Computed values

Within GGA-PBEsol, the (110) face of RuIrGaAl (space group P4mm) (6.3 Å thick film) is found to have a N(E) within ~0.2 eV of E_F of 0.934 states/eV per atom.

Within PET-OMat-S (machine-learned potential), a neutral nitrogen monovacancy (V_N) in Hf2CN (space group P-3m1) (36-atom cell, chemical potentials of the pure elements) is found to have an E_form of 2.70 eV.

Within optB88-vdW, substitutional cadmium on the gallium site (Cd_Ga) in ordered In0.5Ga0.5Se (space group R3m) (substitution level 1/7) (remark: doubtful: it includes the strain energy of another functional's geometry) is found to have an energy of substitution of 0.54 eV.

Within LDA, HfSnS4 (space group Imma) is found to have a calculated E_g of 0.25 eV.

Cs3KAg2Bi2 (space group Pm) was studied in r²SCAN (remark: doubtful: it includes the strain energy of another functional's geometry), where its formation energy from the elements equals -0.42 eV per atom.

Within r²SCAN, CdZnTe2 (space group Cm) is found to have a shortest interatomic distance of 2.645 Å.

MoSeTe (space group Pnma) was studied in rVV10 (remark: doubtful), where its m_e* equals 0.59 m₀.

As measured, RbBr (Fm-3m) has a band gap of 7.4 eV (rocksalt). B1 RbBr was studied in PBE0@PBE, where its calculated E_g equals 6.26 eV.

Within r²SCAN, the (110) face of CrSi2 (space group I4/mmm) (6.5 Å thick film) (remark: doubtful: it includes the strain energy of another functional's geometry) is found to have a surface energy per unit area of 2.17 J/m^2.

Within GGA-PBEsol, a neutral O vacancy (site 2 of 4) in GeSiO4 (space group P21) (24-atom cell) is found to have a mean radial displacement of the defect's first coordination shell (positive outward) of -0.278 Å and a displacement d_max of the most displaced host atom of 0.374 Å.

A neutral ruthenium monovacancy (V_Ru) in RuCuAl4 (space group R-3m) (24-atom cell, chemical potentials of the pure elements) was studied in LDA (remark: doubtful: it includes the strain energy of another functional's geometry), where its E_form equals 1.52 eV.

A neutral H interstitial in IrCu (space group P-6m2) (36-atom cell) was studied in GGA-PBEsol, where its displacement d_max of the most displaced host atom equals 0.062 Å.